Computed values

r²SCAN gives CaAuF$_5$ in P$\bar{1}$, No. 2 a mean atomic volume of 17.0 Å³ per atom. GGA-PBEsol gives rhombohedral double perovskite Ba$_2$BiTaO$_6$ (at 12 GPa) a mean atomic volume of 14.4 Å³ per atom. GGA-PBEsol predicts that PbGeSi in P$\bar{3}$m1, No. 164 (+1.2% biaxial strain in the (0001) plane) has a mean atomic volume of 26.2 Å³ per atom. GGA-PBEsol predicts that Hf$_2$Zr$_2$CN$_3$ in P3m1, No. 156 has a mean atomic volume of 11.8 Å³ per atom. r2SCAN+rVV10 predicts that Cs$_4$Pd$_2$Te$_3$Se in C2/m, No. 12 (Cm order with 0% unlike pairs) has a mean atomic volume of 35.8 Å³ per atom. r²SCAN gives Lu$_2$Mo$_2$C$_3$ in C2/m, No. 12 (-1.5% biaxial strain in the (001) plane) a mean atomic volume of 13.8 Å³ per atom. SevenNet-0 (machine-learned potential) gives InCuO in Cmme, No. 67 a mean atomic volume of 17.6 Å³ per atom. r2SCAN+D3(BJ) gives C18H8N4Te2 in C2/m (+1% biaxial strain in the (001) plane) a mean atomic volume of 11.0 Å³ per atom.